Simulation summary

With r2SCAN+U, we obtain for Cs1 Mo1 O7 P2 (space group P21/c, No. 14) a number of 5p electrons per cesium atom in filled states of 6.0, a barycentre of the filled part of the Cs 5p band referenced to the valence band edge Ev of -7.07 eV, a number of 4d electrons per molybdenum atom in filled states of 4.0, a barycentre of the filled part of the Mo 4d band referenced to the valence band edge Ev of -2.61 eV, a number of 3p electrons per phosphorus atom in filled states of 1.1 and a barycentre of the filled part of the P 3p band referenced to the valence band edge Ev of -6.55 eV.
With r2SCAN+rVV10, we obtain for As2 Cs1 Cu2 Rb3 (space group Pm, No. 6) a number of 4s electrons per arsenic atom in filled states of 1.7, a barycentre of the filled part of the As 4s band referenced to the valence band edge Ev of -9.83 eV, a number of 4p electrons per arsenic atom in filled states of 4.6 and a barycentre of the filled part of the As 4p band referenced to the valence band edge Ev of -1.60 eV.
With r2SCAN+rVV10, we obtain for RbAgTiTe3 (space group P21/m) a number of 5s electrons per tellurium atom in filled states of 1.8, a barycentre of the filled part of the Te 5s band referenced to the valence band edge Ev of -11.25 eV, a number of 5p electrons per tellurium atom in filled states of 4.7 and a barycentre of the filled part of the Te 5p band referenced to the valence band edge Ev of -2.71 eV.
Calculations on S2 Se3 Sn1 Y6 (space group C2/m, No. 12) with r²SCAN yield a number of 4d electrons per yttrium atom in filled states of 2.1, a number of 5s electrons per tin atom in filled states of 1.3, an EF-referenced center of mass of the occupied Sn 5s partial DOS of -7.75 eV, a number of 5p electrons per tin atom in filled states of 3.2, an EF-referenced center of mass of the occupied Sn 5p partial DOS of -2.01 eV and a number of 4p electrons per selenium atom in filled states of 4.7.
Calculations on C4H8K2N4NiO10 (space group P21/c) with r2SCAN+U+rVV10 yield a number of 3p electrons per potassium atom in filled states of 6.0, a barycentre of the filled part of the K 3p band referenced to the valence band edge Ev of -12.54 eV, a number of 3d electrons per nickel atom in filled states of 8.5, a barycentre of the filled part of the Ni 3d band referenced to the valence band edge Ev of -1.96 eV, a number of 2p electrons per carbon atom in filled states of 1.9 and a barycentre of the filled part of the C 2p band referenced to the valence band edge Ev of -6.67 eV.
Calculations on Mn2Rh5CuB2 (space group P4/mbm) with r²SCAN yield a number of 2p electrons per boron atom in filled states of 2.4 and an EF-referenced center of mass of the occupied B 2p partial DOS of -4.75 eV.
Calculations on F11 Ir2 K1 (space group I4/mcm, No. 140) with r²SCAN yield a number of 3p electrons per potassium atom in filled states of 6.0, a barycentre of the filled part of the K 3p band referenced to the valence band edge Ev of -11.13 eV, a number of 5d electrons per iridium atom in filled states of 6.0, a barycentre of the filled part of the Ir 5d band referenced to the valence band edge Ev of -4.70 eV, a number of 2p electrons per fluorine atom in filled states of 5.5 and a barycentre of the filled part of the F 2p band referenced to the valence band edge Ev of -4.25 eV.
Calculations on Ni1 Pt2 Rh9 (space group P4/mmm, No. 123) with r²SCAN yield a number of 3d electrons per nickel atom in filled states of 8.7, an EF-referenced center of mass of the occupied Ni 3d partial DOS of -2.29 eV, a number of 4d electrons per rhodium atom in filled states of 8.2, an EF-referenced center of mass of the occupied Rh 4d partial DOS of -3.00 eV, a number of 5d electrons per platinum atom in filled states of 8.8 and an EF-referenced center of mass of the occupied Pt 5d partial DOS of -4.09 eV.
Calculations on C1 Cd1 Co1 Y2 (space group P4/mmm, No. 123) with r²SCAN yield a number of 2p electrons per carbon atom in filled states of 3.4 and an EF-referenced center of mass of the occupied C 2p partial DOS of -3.44 eV.
With r²SCAN, we obtain for Ge1 Pt6 Y2 (space group C2/m, No. 12) a number of 4p electrons per germanium atom in filled states of 2.8 and an EF-referenced center of mass of the occupied Ge 4p partial DOS of -4.90 eV.
Calculations on Ge2 In3 La3 Rh1 (space group P-62m, No. 189) with r²SCAN yield a number of 5s electrons per indium atom in filled states of 1.1, an EF-referenced center of mass of the occupied In 5s partial DOS of -5.98 eV, a number of 5p electrons per indium atom in filled states of 1.9, an EF-referenced center of mass of the occupied In 5p partial DOS of -2.92 eV, a number of 4s electrons per germanium atom in filled states of 1.3 and an EF-referenced center of mass of the occupied Ge 4s partial DOS of -8.53 eV.
With r²SCAN, we obtain for Ge1 Pt2 Sc1 (space group Cmcm, No. 63) a number of 4p electrons per germanium atom in filled states of 3.0 and an EF-referenced center of mass of the occupied Ge 4p partial DOS of -4.59 eV.
With r²SCAN, we obtain for B6 Nb2 Ta1 (space group P6/mmm, No. 191) a number of 5d electrons per tantalum atom in filled states of 3.9, an EF-referenced center of mass of the occupied Ta 5d partial DOS of -5.06 eV, a number of 4d electrons per niobium atom in filled states of 4.1, an EF-referenced center of mass of the occupied Nb 4d partial DOS of -4.53 eV, a number of 2p electrons per boron atom in filled states of 2.5 and an EF-referenced center of mass of the occupied B 2p partial DOS of -6.43 eV.
Calculations on Bi1 F6 Li1 Mn1 (space group P-31c, No. 163) with r2SCAN+U yield a number of 2p electrons per fluorine atom in filled states of 5.7 and a barycentre of the filled part of the F 2p band referenced to the valence band edge Ev of -4.34 eV.
Calculations on Ru2 U1 Zn20 (space group Fd-3m, No. 227) with r²SCAN yield a number of 6d electrons per uranium atom in filled states of 4.6, an EF-referenced center of mass of the occupied U 6d partial DOS of -2.13 eV, a number of 5f electrons per uranium atom in filled states of 2.9, an EF-referenced center of mass of the occupied U 5f partial DOS of -0.50 eV, a number of 4d electrons per ruthenium atom in filled states of 8.1 and an EF-referenced center of mass of the occupied Ru 4d partial DOS of -2.27 eV.
Calculations on Mg1 Ra2 Sb2 (space group Ibam, No. 72) with r2SCAN+rVV10 yield a number of 5s electrons per antimony atom in filled states of 1.8, a barycentre of the filled part of the Sb 5s band referenced to the valence band edge Ev of -8.19 eV, a number of 5p electrons per antimony atom in filled states of 5.0 and a barycentre of the filled part of the Sb 5p band referenced to the valence band edge Ev of -1.33 eV.